| Compound | Symmetry | Case | Method | Remark | Result |
|---|---|---|---|---|---|
| Au3Sn2(010) slab | Fdd2 | 3.5-Å-thick slab | TM | - | E_vac − EF 4.41 eV |
| BaPt2Al2 | I4/mmm | - | DFT (PBEsol) | - | bulk modulus 79 GPa |
| Nb4Co3Ir | Pm | - | MACE-MPA-0 (machine-learned potential) | - | bulk modulus 194 GPa |
| Sc3NiAl3Si2 | - | (10-10) film, about 11 Å thick (on the ordered crystal's own axes), with Ti for the outermost Sc | r2SCAN meta-GGA | - | electronic density of states near the Fermi level (within about 0.2 eV) 0.518 states/eV per atom |
| Ti4Ru2Ir | P-1 | - | HSE06 hybrid DFT | - | theoretical VBM–CBM gap 0.00 eV |
| Ir3Co(100) slab | Imm2 | 8.1-Å-thick slab | vdW-DF-C09 | doubtful: it includes the strain energy of another functional's geometry | surface energy σ 3.96 J/m² |
| NbZrTi2As2 | Cmcm | - | r2SCAN meta-GGA | - | electronic density of states near the Fermi level (within about 0.4 eV) 0.636 states/eV per atom; polycrystalline shear modulus in the Voigt-Reuss-Hill approximation 72.75 GPa; Hill Young's modulus EH 189.0 GPa; Poisson's ratio (Hill) 0.299; longitudinal sound speed in the polycrystalline material 6.016 km s⁻¹; polycrystalline shear wave velocity 3.222 km s⁻¹ |
| Mg14YSn | P-6m2 | - | TPSS | - | electronic density of states near the Fermi level (within about 0.4 eV) 0.518 states/eV per atom |